DFT-PBEsol gives substitutional Co (Co<sub>Ru</sub>) in Ru (P6<sub>3</sub>/mmc) (remark: it's magnetic in only some functionals) a Co defect site moment along the supercell's total magnetic moment of 0.00 Bohr magnetons.
r2SCAN+rVV10 gives a vacuum-separated HfO<sub>2</sub> (211) slab containing 5 cation planes and constructed from the antipolar orthorhombic structure (space group Pbca) (indexed on a 10.0 × 5.2 × 5.0 Å cell, at -3% biaxial strain, bare) (remark: not checked against measurements) a surface energy (mean of both faces, relative to the equally strained crystal) of 1.46 J/m^2, an E<sub>rel</sub> (ref. bulk m-phase, P21/c, at zero strain) of 498.7 meV per cation, a total energy of the uncleaved crystal at matching strain relative to that of undeformed monoclinic bulk (space group P21/c) of 114.3 meV per cation and a magnitude of the vacuum-level offset between the two faces of 0.00 eV.
DFT-r2SCAN gives the Ge–B complex (Ge<sub>Si</sub>–B<sub>Si</sub>) in diamond cubic Si (charge -1, C3v symmetry, local vibrational mode: the highest of 2, 2-fold degenerate) a proportion of the vibrational mode's kinetic energy localised on the boron of the defect of 0.80, a largest single-atom fractional contribution to the mode kinetic energy among the 3 Si neighbors 2.08 Å away from the B of the defect of 0.06, a kinetic energy fraction of the mode localized on the 2nd largest contributor of the 3 Si neighbors at 2.08 Å from the defect B of 0.06 and a squared amplitude of the normalised mass-weighted eigenvector on a Si atom 2.08 Å from the defect B, 3rd largest of 3 such values of 0.06.
DFT-r2SCAN predicts that a Zn atom (bonded to 4 O; 3.01 Å from the defect) at interstitial H (charge -1; as H on metal; nearest metals Zn at 1.7 Å, In at 1.9 Å, In at 2.8 Å, Zn at 3.0 Å and Zn at 3.2 Å) in amorphous In-Ga-Zn oxide (In:Ga:Zn = 3:1:2) (remark: such values missed their lab check; a learned potential made the glass; usually not the lowest form at this charge; includes a lasting rearrangement of the glass) has an electric quadrupole interaction constant C_Q(⁶⁷Zn) of -13.8 MHz and a quadrupole asymmetry parameter η of 0.28.
r2SCAN+rVV10 gives La-doped wurtzite Al<sub>0.67</sub>Sc<sub>0.33</sub>N with La on 8.33% of cation sites ((0001) film at +3% biaxial strain, one quasi-random Al28Sc16La4N48 cell) an effective coordination number of Al of 4.0, a mean bond length at Al sites of 1.940 Å, an effective coordination number of Sc of 4.2, a mean bond length at Sc sites of 2.123 Å, an effective coordination number of La of 4.3 and a mean bond length at La sites of 2.373 Å.
DFT-r2SCAN predicts that a Ga atom (bonded to 5 O; 3.81 Å from the defect) at interstitial H (charge -1; as H on metal; nearest metals Ga at 1.6 Å, Ga at 2.3 Å, Ga at 2.6 Å, Ga at 2.7 Å and Ga at 3.1 Å) in amorphous Ga<sub>2</sub>O<sub>3</sub> (remark: not checked against measurements; a learned potential made the glass; usually not the lowest form at this charge; includes a lasting rearrangement of the glass; without the cell's charged background, about 0.2 eV higher per unit of positive charge; with the core hole its sign may differ) has a ΔE<sub>B</sub>(Ga 1s, initial state) with respect to the pristine-film Ga average of -0.12 eV and a Ga 1s BE shift (initial state only, same atom, defective minus pristine) of 0.15 eV.
binary-encounter-Bethe (BEB) theory on Hartree-Fock orbitals with an ωB97M-V threshold predicts that gaseous Nb(NtBu) (name: (tert-butylimido)niobium) (remark: not checked against measurements; Hartree-Fock's electronic state may differ from DFT's) has a σ<sub>ion</sub> (total, electron impact, 8 eV) of 0.605 Å², a σ<sub>ion</sub> (total, electron impact, 10 eV) of 1.68 Å², a σ<sub>ion</sub> (total, electron impact, 12 eV) of 2.92 Å², a σ<sub>ion</sub> (total, electron impact, 15 eV) of 5.07 Å², a σ<sub>ion</sub> (total, electron impact, 20 eV) of 9.15 Å² and a σ<sub>ion</sub> (total, electron impact, 30 eV) of 14.5 Å².
PBEsol ΔSCF on r2SCAN+rVV10 geometries gives a Cl atom (bonded to Si of the surface) of reacted BCl3 (split into BCl2 (on Ni and Si) and Cl (on Si)) on bare NiSi(010), in the setting Pnma, whose b is the shortest axis (coverage 0.89 per nm²) (remark: its lab check passed, but had no case like this; the thin slab distorts; the surface is metastable, as it has a lower form; other products may be lower) an E<sub>B</sub>(Cl 2p3/2) (E<sub>F</sub> = 0, calibrated to one experimental line) of 198.49 eV.